Simulation summary

[DFT-r2SCAN] melt-quenched amorphous Y₂O₃-Ta₂O₅ (48 mol% Ta₂O₅, balance Y₂O₃) (remark: a learned potential made the glass): zero-frequency dielectric constant = 19.8
[DFT-r2SCAN] amorphous Y66Zr18Si9Hf7 oxide (remark: a learned potential made the glass): zero-frequency dielectric constant = 17.8
[DFT-r2SCAN] melt-quenched amorphous Al₂O₃-Ta₂O₅ (49 mol% Ta₂O₅, balance Al₂O₃) (remark: a learned potential made the glass): zero-frequency dielectric constant = 11.7
[DFT-r2SCAN] melt-quenched amorphous ZnO-MgO-In₂O₃-Ga₂O₃ (33.7 mol% MgO, 6.7 mol% In₂O₃ and 5.6 mol% Ga₂O₃, balance ZnO) (remark: a learned potential made the glass): zero-frequency dielectric constant = 11.7